NaBiS2(11-20) (R-3m, No. 166), 6.0 Å thick layer by PBE+D3(BJ) => ionisation energy 4.49 eV
α-SnO, 2D form, number of layers: 3 by r2SCAN+D3(BJ) => ionisation energy 4.39 eV; vs expt.: SnO (P4/nmm): ionisation energy 4.65 eV (film, p-type, measured in air, photoelectron spectroscopy in air)
KNaLi2Te2 (Pmma), (110) surface, 4.6 Å film by HSE06 => ionisation energy 4.47 eV
tetrarooseveltite (BiAsO4), (001) slab, 11.9 Å thick layer by HSE06@PBE => ionisation energy 8.31 eV
Ta2O5(010) (Cmmm, No. 65), 19.3 Å thick layer by PBEsol => ionisation energy 5.62 eV
PdPtSe2S2, sheet by RPBE => ionisation energy 5.11 eV
scheelite-type HfGeO4(001), 10.6 Å thick layer by PBEsol => ionisation energy 7.60 eV
InBi (F-43m), (110) surface, 9.7 Å film by r²SCAN => ionisation energy 4.31 eV
Bi2SSeTe (R3m, No. 160), 2D form, number of layers: 2 by PBE+D3(BJ) (remark: doubtful) => ionisation energy 4.91 eV
Zn2GeO4(110) (I-42d, No. 122), 10.1 Å thick layer by PBEsol => ionisation energy 7.85 eV
anti-K2NiF4-type Ca4As2O(100), 4.5 Å thick layer by r2SCAN+rVV10 => ionisation energy 3.31 eV
WS2, 2D form by MS2 => ionisation energy 5.84 eV
ZrTiO4(100) (Pmma, No. 51), 7.8 Å thick layer by r²SCAN => ionisation energy 6.95 eV
AlN(110) (Fm-3m, No. 225), 11.5 Å thick layer by PBE0@PBE => ionisation energy 5.87 eV; vs expt.: AlN (P63mc): ionisation energy 9.5 eV (air-exposed epitaxial film, unchanged after sputter and anneal, synchrotron ARUPS)
Cd2SeS(100) (Pmn21, No. 31), 6.4 Å thick layer by RPBE => ionisation energy 5.65 eV
MgZnO2 (C2/m), (010) surface, 7.5 Å film by r²SCAN => ionisation energy 4.91 eV
alpha-Al2O3(10-11) (R-3c, No. 167), 4.0 Å thick layer by PBE => ionisation energy 7.05 eV
In2SeS (R3m, No. 160), 2D form, number of layers: 4 by HSE06@PBE (remark: doubtful) => ionisation energy 5.66 eV
ScNbO4(100) (Pmn21, No. 31), 8.5 Å thick layer by PBE => ionisation energy 5.77 eV
YAl2N3 (P21/m), (100) surface, 11.1 Å film by r²SCAN => ionisation energy 2.80 eV
RbKCl2(11-20) (R-3m, No. 166), 9.0 Å thick layer by PBE+D3(BJ) => ionisation energy 5.75 eV
GaAl2P3(11-20) (P3m1, No. 156), 3.8 Å thick layer by HSE06@PBE => ionisation energy 6.36 eV
MnZnTe2(11-20) (R3m, No. 160), 6.5 Å thick layer by PBE (remark: not the ground state) => ionisation energy 4.52 eV
α-quartz SiO2(0001) (P3221, No. 154), 7.3 Å thick layer by PBE => ionisation energy 8.48 eV; vs expt.: SiO2 (amorphous): ionisation energy 9.4 eV
Al3AsSb2(010) (Imm2, No. 44), 12.7 Å thick layer by PBE+D3(BJ) => ionisation energy 4.89 eV
NaSbTe2(11-20) (P3m1, No. 156), 10.4 Å thick layer by HSE06@PBE (remark: doubtful: the cells may differ in a second way, such as a distortion that only some of them made, so their differences needn't come from the stated change) => ionisation energy 5.25 eV
CuPt-ordered GaAlAs2(11-20), 6.1 Å thick layer by LDA => ionisation energy 5.41 eV
KLaTi2O6 (I-42m), (100) surface, 5.5 Å film by PBE => ionisation energy 4.99 eV
Ga2AlNP2(100) (Imm2, No. 44), 3.6 Å thick layer by PBEsol => ionisation energy 5.19 eV
Ba2Si(111) (Fm-3m, No. 225), 4.6 Å thick layer by PBEsol => ionisation energy 2.16 eV
In3PAsSb (P3m1), (11-20) surface, 4.4 Å film by PBE => ionisation energy 4.95 eV
SiGe(11-20) (P-3m1, No. 164), 5.9 Å thick hydrogen-passivated film by HSEsol => ionisation energy 5.54 eV